Calculated properties

clean (110) surface of tungsten, reaction Hf(NMe2)4 → Hf(NMe2)3* + NMe2* (Hf(NMe2)4 = tetrakis(dimethylamido)hafnium) at a full inhibitor layer of butanal (bound by butanal → C4H7O* + ½ H2; 4.0 per nm²), surface cell area 1.48 nm² | r2SCAN+rVV10 (remark: the inhibitors move aside, over an unknown barrier) | net Bader charge of the reacting W atom at the TS: 0.12 e | net Bader charge of the reacting Hf atom at the TS: 2.42 e | net Bader charge of the reacting N atom at the TS: -1.14 e